formula, system, theory, remark, result
amorphous InGaZnO4 (cooled at 270 K/ps), "O atom (bonded to 1 In and 2 Ga at 1.87 to 2.15 Å), defect-free, quenched sample 8", HSE06 on r2SCAN geometries, such values missed their lab check; a learned potential made the glass, NQCC C_Q for ¹⁷O 5.90 MHz
amorphous Ga2O3, "O atom (bonded to 3 Ga at 1.84 to 1.87 Å), defect-free, quenched sample 3", r2SCAN with semicore states, such values missed their lab check; a learned potential made the glass, NQCC C_Q for ¹⁷O 5.83 MHz
amorphous InGaZnO_x (In/Ga/Zn molar ratio 1/3/6), "O atom (bonded to 2 Ga and 1 Zn at 1.84 to 2.01 Å), quenched structure 1, no defects", r2SCAN with semicore states, such values missed their lab check; a learned potential made the glass, NQCC C_Q for ¹⁷O 5.15 MHz
amorphous InGaZnO_x (In/Ga/Zn molar ratio 2/1/1), "O atom (bonded to 1 In, 1 Ga and 2 Zn; 3.34 Å from the defect) at interstitial H (charge +1; as a hydroxyl; nearest metals In at 2.6 Å, In at 2.8 Å, Ga at 2.8 Å, In at 2.9 Å and Ga at 3.1 Å)", DFT (r2SCAN), such values missed their lab check; a learned potential made the glass, NQCC C_Q for ¹⁷O -1.78 MHz; quadrupolar asymmetry 0.89
amorphous indium gallium oxide with an atomic In:Ga ratio of 2:1, "O atom (bonded to 1 In and 2 Ga; 2.91 Å from the defect) at interstitial H (charge -1; as a hydroxyl; nearest metals Ga at 2.4 Å, In at 2.7 Å, In at 2.8 Å, In at 2.8 Å and In at 3.2 Å)", HSE06 on r2SCAN geometries, "such values missed their lab check; a learned potential made the glass; it may ionize in a larger cell; metals trap two of the electrons, and in HSE06 such forms are almost never as stable as charge +1", NQCC C_Q for ¹⁷O 5.47 MHz
amorphous InGaZnO_x (In/Ga/Zn molar ratio 2/2/1), "O atom (bonded to 2 In and 2 Ga; 3.51 Å from the defect) at interstitial H (charge +1; as a hydroxyl; nearest metals Ga at 2.4 Å, Ga at 2.4 Å, In at 2.9 Å, In at 3.1 Å and Ga at 3.1 Å)", LAK on r2SCAN geometries, such values missed their lab check; a learned potential made the glass, NQCC C_Q for ¹⁷O 3.30 MHz
glassy In2O3, "O atom (bonded to 4 In; 3.95 Å from the defect) at an O vacancy holding one H (charge +1; as H on metal; the missing O was bonded to 4 In; nearest metals In at 2.0 Å, In at 2.5 Å, In at 2.6 Å, In at 3.0 Å and In at 3.7 Å)", DFT (r2SCAN), "such values missed their lab check; a learned potential made the glass; the sign means little, as η is near 1", NQCC C_Q for ¹⁷O -1.93 MHz; quadrupolar asymmetry 0.97
amorphous In-Ga-Zn oxide (In:Ga:Zn = 1:1:4), "O atom (bonded to 2 In and 1 Ga; 3.12 Å from the defect) at interstitial H (charge -1; as H on metal; nearest metals Ga at 1.6 Å, In at 2.2 Å, Zn at 2.5 Å, In at 3.4 Å and Ga at 3.5 Å)", LAK on r2SCAN geometries, such values missed their lab check; a learned potential made the glass; usually not the lowest form at this charge; includes a lasting rearrangement of the glass, NQCC C_Q for ¹⁷O 3.98 MHz